ZrHfSe2Te2 [P2/m] | DFT (PBE) (remark: doubtful: it includes the strain energy of another functional's geometry) | formation energy per atom: -1.07 eV atom⁻¹
CaAgP [P-62m] | DFT (PBEsol) | formation energy per atom: -0.82 eV atom⁻¹
Si4Ge3C [P-43m] | MACE-MPA-0 (machine-learned potential) | formation energy per atom: 0.21 eV atom⁻¹
Sn2Si2S2Te3Se3, isolated sheet | DFT (PBE) (remark: doubtful: it includes the strain energy of another functional's geometry) | formation energy per atom: -0.17 eV atom⁻¹
ScGe2SbSe5 [P3m1] | rev-vdW-DF2 | formation energy per atom: -0.65 eV atom⁻¹
h-BN-type MgO | MACE-MPA-0 (machine-learned potential) | formation energy per atom: -2.79 eV atom⁻¹; vs experiment: MgO (Fm-3m): formation enthalpy -601.6 kJ/mol (298 K, microcrystal)
GaScAl2N4 [Cm] | MACE-MPA-0 (machine-learned potential) | formation energy per atom: -1.06 eV atom⁻¹
Si2As3PO14 [P1] | DFT (PBE) (remark: doubtful: it includes the strain energy of another functional's geometry) | formation energy per atom: -1.55 eV atom⁻¹
Ga2LiNaTe4 [I-4] | DFT (r2SCAN) (remark: doubtful: it includes the strain energy of another functional's geometry) | formation energy per atom: -0.72 eV atom⁻¹
AlBSb2 [R3m] | r²SCAN+rVV10 (remark: doubtful: it includes the strain energy of another functional's geometry) | formation energy per atom: 0.27 eV atom⁻¹
AgLaOS [P4/nmm] | DFT (r2SCAN) | formation energy per atom: -2.24 eV atom⁻¹
ReMoS4 [C2/m] | SevenNet-l3i5 (machine-learned potential) (remark: doubtful: it includes the strain energy of another functional's geometry) | formation energy per atom: -0.61 eV atom⁻¹
AsPS3 [P21/c], sheet, 1 layer | PBE+D3(BJ) | formation energy per atom: -0.13 eV atom⁻¹
Hf2NP [R-3m] | DFT (PBE) | formation energy per atom: -1.37 eV atom⁻¹
Zn4TeSSe2 [Cm] | DFT (PBE) | formation energy per atom: -0.60 eV atom⁻¹
ordered HfS1.5Se0.5 [Cm], isolated sheet, 1L | r²SCAN+D3(BJ) | formation energy per atom: -1.73 eV atom⁻¹